Computed values

compound  case  functional  remark  result
bare α-Al2O3(0001)  reaction SiH4 → SiH3* + H* (dissociative adsorption), 1.37 nm² surface cell  transition-state theory on r2SCAN+rVV10  this method missed its lab check on barriers; other bonds change too  base-10 logarithm of the forward reaction rate (s⁻¹ per vacant site) for the gaseous reactant at 1 Torr and 100 °C 4.4; base-10 logarithm of the forward reaction rate (s⁻¹ per vacant site) for the gaseous reactant at 1 Torr and 200 °C 3.9; base-10 logarithm of the forward reaction rate (s⁻¹ per vacant site) for the gaseous reactant at 1 Torr and 300 °C 3.5; base-10 logarithm of the forward reaction rate (s⁻¹ per vacant site) for the gaseous reactant at 1 Torr and 400 °C 3.3; log_10 k(100 °C) for barrier crossing by the adsorbed reactant (k in s⁻¹) 7.5; log_10 k(200 °C) for barrier crossing by the adsorbed reactant (k in s⁻¹) 8.4
bixbyite-structured Y2O3 (111) surface without adsorbates  etch step *Y + *OH + HBr(g) → *Y-Br + H2O(g) (HBr turning OH into H2O; once the site has reacted with 1 HBr), 1.94 nm² supercell  transition-state theory on RPBE//r2SCAN+rVV10  not checked against measurements  base-10 logarithm of the reaction rate in s⁻¹ per unoccupied site, starting from the gaseous reactant at 1 Torr and 25 °C -8.2; base-10 logarithm of the reaction rate in s⁻¹ per unoccupied site, starting from the gaseous reactant at 1 Torr and 250 °C -3.6; base-10 logarithm of the reaction rate in s⁻¹ per unoccupied site, starting from the gaseous reactant at 1 Torr and 600 °C -1.0
CuCl(110) facet  ligand transfer Cl* + Zn(CH3)2 → CH3* + ZnCl(CH3), which hands CH3 to a top Cu atom (originally bonded to 3 Cl), surface unit cell of 1.60 nm²  transition-state theory on r2SCAN+rVV10  this method missed its lab check on barriers; a lower path may exist; the products lie above the transition state; the whole slab distorted, so it may not be the real surface  log10 of the rate per vacant site in s⁻¹ for barrier crossing from the gas phase, 1 Torr and 150 °C 1.1; log10 of the rate per vacant site in s⁻¹ for barrier crossing from the gas phase, 1 Torr and 250 °C 1.1; log10 of the rate per vacant site in s⁻¹ for barrier crossing from the gas phase, 1 Torr and 350 °C 1.2; base-10 logarithm of the forward rate constant in s⁻¹ at 150 °C, with the adsorbed state as the initial state 3.7; base-10 logarithm of the forward rate constant in s⁻¹ at 250 °C, with the adsorbed state as the initial state 5.6; base-10 logarithm of the forward rate constant in s⁻¹ at 350 °C, with the adsorbed state as the initial state 6.9
AlN(10-10) surface passivated with one fluorine atom on every top-layer aluminum and one hydrogen atom on every top-layer nitrogen  etch step *NH + HI(g) → I (on 1 Al) + *NH-H (HI splitting its H-I bond), 0.93 nm² supercell  transition-state theory on HSE06-D3(BJ)//r2SCAN+rVV10  not checked against measurements  base-10 logarithm of the reaction rate in s⁻¹ per unoccupied site, starting from the gaseous reactant at 1 Torr and 25 °C -31.0; base-10 logarithm of the reaction rate in s⁻¹ per unoccupied site, starting from the gaseous reactant at 1 Torr and 250 °C -16.9; base-10 logarithm of the reaction rate in s⁻¹ per unoccupied site, starting from the gaseous reactant at 1 Torr and 600 °C -9.2; log10 of the forward rate constant (s⁻¹) at 25 °C, starting from the adsorbed reactant -29.3; log10 of the forward rate constant (s⁻¹) at 250 °C, starting from the adsorbed reactant -11.8; log10 of the forward rate constant (s⁻¹) at 600 °C, starting from the adsorbed reactant -2.5
Si(111) surface with each topmost Si atom bonded to one Br atom  etch step (*Si)3SiBr + NH3(g) → (*Si)3Si(NH2) + HBr(g) (NH3 replacing Br), 1.15 nm² supercell  transition-state theory on HSE06-D3(BJ)//r2SCAN+rVV10  r2SCAN+rVV10 missed its lab check on barriers  base-10 logarithm of the reaction rate in s⁻¹ per unoccupied site, starting from the gaseous reactant at 1 Torr and 25 °C -22.5; base-10 logarithm of the reaction rate in s⁻¹ per unoccupied site, starting from the gaseous reactant at 1 Torr and 250 °C -12.3; base-10 logarithm of the reaction rate in s⁻¹ per unoccupied site, starting from the gaseous reactant at 1 Torr and 600 °C -6.8; log10 of the forward rate constant (s⁻¹) at 25 °C, starting from the adsorbed reactant -16.1
clean GaAs(111)A-2×2  reaction PH3(g) → PH2* + H* (dissociative adsorption; PH2 goes to the Ga atom and H to the As atom) at two bonded surface atoms (bare Ga and bare As), 1.66 nm² cell  transition-state theory on HSE06-D3(BJ)//r2SCAN+rVV10  r2SCAN+rVV10 missed its lab check on barriers  log₁₀ of the rate of crossing the barrier from the gas, per free site, in s⁻¹, at p = 1 Torr and T = 400 °C -2.3; log₁₀ of the rate of crossing the barrier from the gas, per free site, in s⁻¹, at p = 1 Torr and T = 550 °C -1.4; log₁₀ of the rate of crossing the barrier from the gas, per free site, in s⁻¹, at p = 1 Torr and T = 700 °C -0.7; base-10 logarithm of the rate constant (s⁻¹) at 400 °C, with the adsorbed state as the initial state 3.3; base-10 logarithm of the rate constant (s⁻¹) at 550 °C, with the adsorbed state as the initial state 4.9; base-10 logarithm of the rate constant (s⁻¹) at 700 °C, with the adsorbed state as the initial state 6.0
α-cristobalite SiO2(101) surface with 4.9 NH2 groups per nm²  etch step (*O)3SiF + HF(g) → (*O)2SiF2 + *OH (HF breaking the Si-O back bond, with a neighbouring group of the surface as the proton's relay), 1.63 nm² supercell  transition-state theory on HSE06-D3(BJ)//r2SCAN+rVV10  r2SCAN+rVV10 missed its lab check on barriers; the surface is metastable, as it has a lower form  base-10 logarithm of the reaction rate in s⁻¹ per unoccupied site, starting from the gaseous reactant at 1 Torr and 25 °C -8.1; base-10 logarithm of the reaction rate in s⁻¹ per unoccupied site, starting from the gaseous reactant at 1 Torr and 250 °C -3.7; base-10 logarithm of the reaction rate in s⁻¹ per unoccupied site, starting from the gaseous reactant at 1 Torr and 600 °C -1.3; log10 of the forward rate constant (s⁻¹) at 25 °C, starting from the adsorbed reactant -7.9; log10 of the forward rate constant (s⁻¹) at 250 °C, starting from the adsorbed reactant 0.7; log10 of the forward rate constant (s⁻¹) at 600 °C, starting from the adsorbed reactant 5.3
otherwise chlorine-terminated Ge(001) 2x1 surface  reaction SiH3Cl(g) → SiH2Cl* + H* (dissociative adsorption) at the two atoms of one dimer (bare Ge and bare Ge), surface cell area 2.56 nm²  transition-state theory on rev-vdW-DF2//r2SCAN+rVV10  r2SCAN+rVV10 missed its lab check on barriers  log₁₀ of the rate of crossing the barrier from the gas, per free site, in s⁻¹, at p = 1 Torr and T = 300 °C -0.2; log₁₀ of the rate of crossing the barrier from the gas, per free site, in s⁻¹, at p = 1 Torr and T = 400 °C 0.1; log₁₀ of the rate of crossing the barrier from the gas, per free site, in s⁻¹, at p = 1 Torr and T = 500 °C 0.4; base-10 logarithm of the rate constant (s⁻¹) at 300 °C, with the adsorbed state as the initial state 6.6; base-10 logarithm of the rate constant (s⁻¹) at 400 °C, with the adsorbed state as the initial state 7.5; base-10 logarithm of the rate constant (s⁻¹) at 500 °C, with the adsorbed state as the initial state 8.1
hydroxylated rutile SnO2(110), with 4.7 terminal OH and 4.7 bridging OH per nm²  reaction O-Sn(iPr)(NMe2)2* + H2O → O-Sn(iPr)(NMe2)(OH)* + HNMe2 (co-reactant's ligand exchange; following O-H* + Sn(iPr)(NMe2)3 → O-Sn(iPr)(NMe2)2* + HNMe2; the grafted Sn is bonded to one O of the surface), 1.29 nm² cell  transition-state theory on RPBE//r2SCAN+rVV10  r2SCAN+rVV10 missed its lab check on barriers; a lower path may exist; sensitive to the slab's thickness  log₁₀ of the rate of crossing the barrier from the gas, per free site, in s⁻¹, at p = 1 Torr and T = 100 °C -2.4; log₁₀ of the rate of crossing the barrier from the gas, per free site, in s⁻¹, at p = 1 Torr and T = 200 °C -1.5; log₁₀ of the rate of crossing the barrier from the gas, per free site, in s⁻¹, at p = 1 Torr and T = 300 °C -0.9; log₁₀ of the rate of crossing the barrier from the gas, per free site, in s⁻¹, at p = 1 Torr and T = 400 °C -0.4; base-10 logarithm of the rate constant (s⁻¹) at 100 °C, with the adsorbed state as the initial state 5.4; base-10 logarithm of the rate constant (s⁻¹) at 200 °C, with the adsorbed state as the initial state 6.8
clean GaAs(110)  reaction AsH3(g) → AsH2* + H* (dissociative adsorption; AsH2 goes to the In atom and H to the As atom) at two bonded surface atoms (bare In and bare As), 1.35 nm² cell  transition-state theory on ωB97M-V//r2SCAN+rVV10  r2SCAN+rVV10 missed its lab check on barriers  log₁₀ of the rate of crossing the barrier from the gas, per free site, in s⁻¹, at p = 1 Torr and T = 400 °C -4.5; log₁₀ of the rate of crossing the barrier from the gas, per free site, in s⁻¹, at p = 1 Torr and T = 550 °C -3.1; log₁₀ of the rate of crossing the barrier from the gas, per free site, in s⁻¹, at p = 1 Torr and T = 700 °C -2.2; base-10 logarithm of the rate constant (s⁻¹) at 400 °C, with the adsorbed state as the initial state 1.0; base-10 logarithm of the rate constant (s⁻¹) at 550 °C, with the adsorbed state as the initial state 3.1; base-10 logarithm of the rate constant (s⁻¹) at 700 °C, with the adsorbed state as the initial state 4.5
Cl-covered Ge(001)-2×1  reaction SiH4(g) + Cl* → SiH3* + HCl(g) (exchange with a surface group; the two bonds swap partners) at a surface Sn atom next to Ge, surface cell area 2.56 nm²  transition-state theory on RPBE//r2SCAN+rVV10  not checked against measurements  log₁₀ of the rate of crossing the barrier from the gas, per free site, in s⁻¹, at p = 1 Torr and T = 300 °C -16.2; log₁₀ of the rate of crossing the barrier from the gas, per free site, in s⁻¹, at p = 1 Torr and T = 400 °C -13.3; log₁₀ of the rate of crossing the barrier from the gas, per free site, in s⁻¹, at p = 1 Torr and T = 500 °C -11.1
β-Si3N4(0001) functionalized with 6.0 NH2 and 6.0 NH per square nanometer  reaction N-SiH(NH2)(NMe2)* + NH3 → N-SiH(NH2)2* + HNMe2 (co-reactant's ligand exchange; following N-H* + SiH(NMe2)3 → N-SiH(NMe2)2* + HNMe2 and then N-SiH(NMe2)2* + NH3 → N-SiH(NH2)(NMe2)* + HNMe2; the grafted Si is bonded to one NH of the surface), 1.50 nm² surface cell  transition-state theory on HSE06-D3(BJ)//r2SCAN+rVV10 with a CCSD(T) cluster correction  r2SCAN+rVV10 missed its lab check on barriers  base-10 logarithm of the forward reaction rate (s⁻¹ per vacant site) for the gaseous reactant at 1 Torr and 100 °C -14.4; base-10 logarithm of the forward reaction rate (s⁻¹ per vacant site) for the gaseous reactant at 1 Torr and 200 °C -11.0; base-10 logarithm of the forward reaction rate (s⁻¹ per vacant site) for the gaseous reactant at 1 Torr and 300 °C -8.8; base-10 logarithm of the forward reaction rate (s⁻¹ per vacant site) for the gaseous reactant at 1 Torr and 400 °C -7.2; log_10 k(100 °C) for barrier crossing by the adsorbed reactant (k in s⁻¹) -8.8; log_10 k(200 °C) for barrier crossing by the adsorbed reactant (k in s⁻¹) -4.6
3C-SiC(001) (2×1), H-covered apart from the site  reaction PH3(g) → PH2* + H* (dissociative adsorption) at the two atoms of one dimer (bare Si and bare Si), surface cell area 1.52 nm²  transition-state theory on r2SCAN+rVV10  this method missed its lab check on barriers  log₁₀ of the rate of crossing the barrier from the gas, per free site, in s⁻¹, at p = 1 Torr and T = 1350 °C 4.5; log₁₀ of the rate of crossing the barrier from the gas, per free site, in s⁻¹, at p = 1 Torr and T = 1600 °C 4.3; base-10 logarithm of the rate constant (s⁻¹) at 1100 °C, with the adsorbed state as the initial state 11.4; base-10 logarithm of the rate constant (s⁻¹) at 1350 °C, with the adsorbed state as the initial state 11.6; base-10 logarithm of the rate constant (s⁻¹) at 1600 °C, with the adsorbed state as the initial state 11.8
clean GaP(110) surface  etch step *Ga + *PH2 + HCl(g) → *Ga-Cl + PH3(g) (HCl turning PH2 into PH3; once the site has reacted with 2 HCl), surface unit cell of 1.25 nm²  transition-state theory on rev-vdW-DF2//r2SCAN+rVV10  not checked against measurements; a lower path may exist; the products lie above the transition state; the saddle may be that of another motion  log10 of the rate per vacant site in s⁻¹ for barrier crossing from the gas phase, 1 Torr and 25 °C -2.6; log10 of the rate per vacant site in s⁻¹ for barrier crossing from the gas phase, 1 Torr and 250 °C -0.3; log10 of the rate per vacant site in s⁻¹ for barrier crossing from the gas phase, 1 Torr and 600 °C 1.2; base-10 logarithm of the forward rate constant in s⁻¹ at 25 °C, with the adsorbed state as the initial state 2.3; base-10 logarithm of the forward rate constant in s⁻¹ at 250 °C, with the adsorbed state as the initial state 6.9; base-10 logarithm of the forward rate constant in s⁻¹ at 600 °C, with the adsorbed state as the initial state 9.4
(2×1)-reconstructed Si0.5Ge0.5(100) surface with each dimer atom terminated by one chlorine atom  etch step H(g) → H (on the site's neighbour Si), with the surface's Si-Si parted (the first reaction of H• near the Ge-Si back bond of (*Ge)(*Si)(*SiCl)GeCl), near the site: one Si that starts bonded to Si at 2.35, Si at 2.37, Si at 2.38 and Ge at 2.41 Å, 1.22 nm² cell  transition-state theory on RPBE//r2SCAN+rVV10  r2SCAN+rVV10 missed its lab check on barriers; another bond may react more easily; one random arrangement of the alloy; semilocal DFT tends to lower or remove radicals' barriers; the saddle may be that of another motion  base-10 logarithm of the reaction rate in s⁻¹ per unoccupied site, starting from the gaseous reactant at 1 Torr and 25 °C 1.5; base-10 logarithm of the reaction rate in s⁻¹ per unoccupied site, starting from the gaseous reactant at 1 Torr and 250 °C 3.1; base-10 logarithm of the reaction rate in s⁻¹ per unoccupied site, starting from the gaseous reactant at 1 Torr and 600 °C 4.0
amorphous ZrF4  ligand transfer F* + SiHCl(CH3)2 → Cl* + SiHF(CH3)2, which hands Cl to a top Zr atom (originally bonded to 6 F), 1.39 nm² cell  transition-state theory on rev-vdW-DF2//r2SCAN+rVV10  r2SCAN+rVV10 missed its lab check on barriers; one site of one small amorphous model  log10 of the rate per vacant site in s⁻¹ for barrier crossing from the gas phase, 1 Torr and 150 °C -2.6; log10 of the rate per vacant site in s⁻¹ for barrier crossing from the gas phase, 1 Torr and 250 °C -2.0; log10 of the rate per vacant site in s⁻¹ for barrier crossing from the gas phase, 1 Torr and 350 °C -1.6; base-10 logarithm of the forward rate constant in s⁻¹ at 150 °C, with the adsorbed state as the initial state 3.7; base-10 logarithm of the forward rate constant in s⁻¹ at 250 °C, with the adsorbed state as the initial state 5.3; base-10 logarithm of the forward rate constant in s⁻¹ at 350 °C, with the adsorbed state as the initial state 6.4